{"compound": "reaction Ni(EtCp)2* → Ni(EtCp)* + (EtCp)* on Al/Ni-terminated NiAl(110) precovered with 7.3 CH3 per nm²", "system": "1.64 nm² cell", "method": "rev-vdW-DF2", "remark": "this method missed its lab check on clean surfaces' barriers; the barrier may be too high, as the path starts above the reactants' lowest state; a lower path, on which other bonds change too, may exist", "activation barrier from the adsorbed reactant [eV]": 2.52, "energy of the transition state relative to the gas-phase reactant [eV]": 1.77}